a-In–Ga–Zn–O with cation ratio In:Ga:Zn = 1:1:4, O atom (bonded to 2 In and 2 Zn; 2.75 Å from the defect) at an O vacancy (charge +2; the missing O was bonded to 1 In and 3 Zn; nearest metals Zn at 2.0 Å, Zn at 2.3 Å, In at 2.4 Å, Zn at 2.6 Å and Zn at 3.3 Å); r2SCAN (remark: not checked against measurements; a learned potential made the glass; without the cell's charged background, about 0.2 eV higher per unit of positive charge; with the core hole its sign may differ); initial-state contribution to the O 1s binding energy shift from the average over O atoms in the defect-free film: 0.65 eV; O 1s binding energy shift in the initial-state approximation, relative to the same atom without the defect: 0.61 eV
reduced-density amorphous InGaZnO<sub>4</sub> (ρ = 5.53 g cm⁻³), In atom (bonded to 6 O at 2.12 to 2.28 Å), quenched structure 2, no defects; LAK on r2SCAN geometries (remark: such values missed their lab check, which had only other elements; a learned potential made the glass); QCC C_Q for In-115: -122 MHz
tetragonal zirconium oxide ZrO<sub>2</sub> (P4<sub>2</sub>/nmc), Li<sub>Zr</sub>; HSE06; closest lithium–oxygen distance, charge state +2: 1.84 Å; Li off-site displacement, q = +2: 0.77 Å; closest lithium–oxygen distance, charge state -1: 2.00 Å; Li off-site displacement, q = -1: 0.36 Å; closest lithium–oxygen distance, charge state -3: 2.12 Å; Li off-site displacement, q = -3: 0.02 Å
cubic Al (Fm-3m), random substitution of aluminum by silicon, 2.9 defects per 100 lattice sites, static lattice, directionally averaged; PBEsol + Kubo-Greenwood (remark: not checked against measurements); ρ<sub>res</sub>: 1.8 μΩ cm; residual resistivity per unit defect concentration: 0.62 μΩ cm per % of sites
tetragonal P42/nmc ZrO<sub>2</sub> with La substituting 6.25% of the cation sites and charge-compensating vacancies on 1.56% of the O sites, coherent with the (111) plane of the polar phase at -3% biaxial strain, in its own most stable orientation, one SQS supercell (Zr<sub>30</sub>La<sub>2</sub>O<sub>63</sub>); r2SCAN+rVV10 (remark: the tetragonal cell is distorted, and is tetragonal only on average); crystallographic density: 5.960 g/cm^3; effective IR-active phonon frequency: 226 cm-1
Al-doped polar orthorhombic (Pca2_1) HfO<sub>2</sub> with Al on 6.25% of cation sites, compensating vacancies on 1.56% and uncompensated vacancies on 1.56% of the O sites, cell and ions relaxed to zero stress, single Hf<sub>30</sub>Al<sub>2</sub>O<sub>62</sub> SQS cell; HSE06 (remark: not checked against measurements); calculated band gap E<sub>g</sub> (counting any defect levels): 2.50 eV
gas-phase dissociative electron attachment e⁻ + WO(OMe)2 → WO(OMe) + OCH3⁻; CCSD(T)//ωB97X-D3(BJ) (remark: not checked against measurements); 0 K thermochemical limit for the reaction: 3.43 eV
polar orthorhombic (Pca21) HfO2 with Zr on 50% of the cation sites, with the dopants filling adjacent cation planes in turn, normal to the polar phase's b axis, stress-free, Hf16Zr16O64 cell, uniform polarization reversal with oxygen crossing the cation planes, through Pbcm; r2SCAN (remark: not checked against measurements); transition-state energy for polarization switching, relative to the initial polar state: 163.1 meV per formula unit; end-point energy difference of the switching path (final minus initial) at fixed dopant arrangement: 0.0 meV per formula unit; P<sub>s</sub> along c (ΔP/2): 68.6 μC cm⁻²
orthorhombic rhodium silicide Rh<sub>2</sub>Si (Pnma), (110) surface plane, outer planes as cut: Rh/Rh/Rh/Rh at depths of 0.0/0.4/0.6/1.0 Å, axes: 5.5 × 3.9 × 7.4 Å; RPBE//rev-vdW-DF2 (remark: not checked against measurements); surface formation energy (at mid-range chemical potentials): 2.10 J/m^2
bare (100) face of TiN, reaction MoCl5 → MoCl4* + Cl* at a full inhibitor layer of ethanol (bound by EtOH → C2H5O* + ½ H2; 6.7 per nm²), less one molecule per cell,, lateral cell area 1.78 nm², under 10 Pa of gas; transition-state theory on rev-vdW-DF2//r2SCAN+rVV10 (remark: not checked against measurements; from a constrained structure, not a true saddle; with estimated vibrations); log10 of the surface reaction rate constant relative to the adsorbed state, k in s⁻¹, T = 400 °C: 8.5
W (Im-3m), Li on W's site; r2SCAN (remark: not checked against measurements); E<sub>sol</sub>(Li) vs. bulk Li: 1.57 eV
Si, B<sub>Si</sub>, under the most favourable growth conditions for the dopant, Δμ_B = -0.06 eV and Δμ_Si = 0 eV relative to the elemental phases; r2SCAN with HSE06 band edges (remark: not checked against measurements); energy of formation for net charge -1 with the electron chemical potential at the VBM: 1.34 eV; defect formation enthalpy with the Fermi energy at midgap: 0.77 eV